Calculated properties

gas-phase dissociative ionization e⁻ + AlMe3(CO) → AlMe2(CO) + CH3⁺ + 2 e⁻
functional: r2SCAN-D4//ωB97X-D3(BJ)
remark: not checked against measurements
thermochemical threshold energy at 0 K: 12.76 eV

amorphous InGaZnO$_4$ with a low mass density of 4.75 g cm⁻³, O atom (bonded to 1 In, 1 Ga and 1 Zn at 1.82 to 2.04 Å), defect-free quenched configuration #2
functional: HSE06 on r2SCAN geometries
remark: such values missed their lab check; a learned potential made the glass
quadrupole coupling C_Q of ¹⁷O: 5.80 MHz

orthorhombic B$_3$Mo$_3$Ni [Cmcm], crystal structure from r²SCAN, cell edges a, b, c in order of increasing length
functional: LAK
ballistic conductance per area (across the (111) plane): 0.506 ×10¹⁵ S/m²

clean (110) surface of NiAl, surface Al atom (bonded to 6 Ni and 4 Al, and to Cl of the adsorbate; level with the adsorbate-free surface's top heavy atom) beside reacted SiHCl3 (split into Cl2HSi (on Ni) and Cl (on Al and Ni)), θ = 1.08 nm⁻²
functional: r2SCAN ΔSCF on r2SCAN+rVV10 geometries
remark: its lab check passed, but had no case like this; its calibration, in a metal, may not carry over; other products may be lower
core-level Al 2p3/2 binding energy (from the Fermi level, calibrated to one measured line): 72.94 eV

cubic cobalt disilicide [Fm$\bar{3}$m], substitutional Ti impurity at the Co site (Ti$_{\mathrm{Co}}$), element-rich limits at μ$_i$ = μ$_i$(pure element) or where a vacancy formation energy reaches zero, other compounds neglected
functional: RPBE on r2SCAN geometries
remark: not checked against measurements
solution energy (Co-rich, Ti from bulk Ti): 2.08 eV
solution energy (Si-rich, Ti from bulk Ti): 0.85 eV

Ti(CH3CH(CH3)O)4(NH2) adsorbed on N/Ti-terminated TiN(100)
functional: rev-vdW-DF2
net Bader charge on the adsorbate: -1.05 e
work function change on adsorption (one adsorbate per 1.34 nm²): -0.29 eV
highest harmonic wavenumber of the adsorbate: 3454 cm-1

dissociative ionization of gaseous GaH(NH$_2$) into Ga(NH$_2$) + H⁺ + 2 e⁻ by electron impact
functional: ωB97M-V//ωB97X-D3(BJ)
remark: not checked against measurements
thermochemical threshold energy at 0 K: 14.70 eV

β-Si$_3$N$_4$ (10$\bar{1}$0) facet taken from the bare state to a loading of 4.5 adsorbed HF per nm², lateral cell area of 1.32 nm²
functional: r2SCAN+rVV10
remark: a rebuilt layer, which a real surface needn't reach
shift of the vacuum level from the unmodified surface (against the potential deep in the slab): -0.36 eV

an isolated pair of neutral Cl and Sn atoms, lowest electronic state found, relative to the separate atoms
functional: scalar-relativistic LDA
remark: not checked against measurements
interaction energy (0.25 Å apart): 8903.2 eV
interaction energy (0.3 Å apart): 5943.2 eV
interaction energy (0.35 Å apart): 4056.6 eV
interaction energy (0.4 Å apart): 2841.9 eV
interaction energy (0.45 Å apart): 2057.2 eV
interaction energy (0.5 Å apart): 1531.4 eV

the aqueous cleavage of the Si-O bond of Si(CH3)3-OSi(OH)3 (a cluster model of a silylated oxide or low-k film) by NH2OH (by its O), 3 further explicit waters, etchant at 1 mol/L, direct path with no adduct
functional: ωB97M-V/SMD//B3LYP-D4
remark: this method missed its lab check; the change with temperature is unreliable; a lower path may exist
Gibbs energy barrier at 80 °C (largest rise from the reactants or any minimum reached first): 127.2 kJ/mol
log10 of the Eyring rate per bond in s⁻¹ (80 °C, 1 mol/L of etchant): -5.9

AlMe3 adsorbed on GaN(0001), with three F for every four top Ga atoms, coverage 0.95 per nm², reacted: split into AlC2H6 (on F and Ga) and CH3 (on Ga), 1 Al-C bond opened
functional: rev-vdW-DF2//r2SCAN+rVV10
remark: not checked against measurements; the slab has an unscreened polarization field; counts from the monomer, though the vapour can be largely dimers; other products may be lower
reactive adsorption energy from the gas (negative if exothermic): -4.21 eV

an isolated pair of neutral Rh and Au atoms, lowest electronic state found
functional: scalar-relativistic r2SCAN
highest occupied orbital energy (0.9 Å apart): -4.97 eV
highest occupied orbital energy (1 Å apart): -4.75 eV
highest occupied orbital energy (1.1 Å apart): -5.03 eV
highest occupied orbital energy (1.2 Å apart): -4.85 eV
highest occupied orbital energy (1.3 Å apart): -4.22 eV
highest occupied orbital energy (1.4 Å apart): -3.73 eV

gallium monophosphide, substitutional Au impurity at the Ga site (Au$_{\mathrm{Ga}}$), total magnetic moment 2 μB for q = 0 and 1 μB for q = -1
functional: DD-r2SCAN
remark: the spin is unsure; such values missed their lab check
vertical emission energy if radiative (electron capture at charge 0): 1.58 eV
vertical photoionization energy (electron release from charge -1): 1.86 eV
vertical emission energy if radiative (hole capture at charge -1): 0.49 eV
vertical photoionization energy (hole release from charge 0): 0.78 eV

(110)//(0001) interphase boundary between BCC Mo and C40-structured VSi$_2$, stack given from the bottom upwards, 10:4 matched surface cells, coherency strain up to 0.8%, azimuthal misorientation 4° between successive crystals' close-packed rows
functional: r2SCAN
remark: an idealized interface
net Bader charge per area of the lower Mo: 0.9 e/nm²
net Bader charge per area of the upper VSi2: -0.9 e/nm²

amorphous indium gallium zinc oxide with an atomic ratio of In:Ga:Zn = 5:1:6, Zn atom (bonded to 4 O; 3.74 Å from the defect) at an O vacancy holding one H (charge +1; as H on metal; the missing O was bonded to 1 In, 1 Ga and 1 Zn; nearest metals Ga at 1.8 Å, Zn at 2.0 Å, In at 2.5 Å, Zn at 3.3 Å and In at 3.8 Å)
functional: r2SCAN
remark: such values missed their lab check; a learned potential made the glass
quadrupole coupling C_Q of ⁶⁷Zn: 38.2 MHz
field-gradient asymmetry η: 0.43

Rh2 cluster adsorbed on monolayer MoTe$_2$, most stable structure located, not reacted with the substrate
functional: HSE06+D3(BJ)//r2SCAN+rVV10
remark: the same calculation in r2SCAN+rVV10 missed its lab check; an atom lies within the surface; a much lower form may have been missed
binding energy per atom against isolated adatoms (positive if bound): 0.70 eV
energy to detach one atom as an isolated adatom: 1.40 eV
binding energy per atom against free atoms (positive if bound): 3.58 eV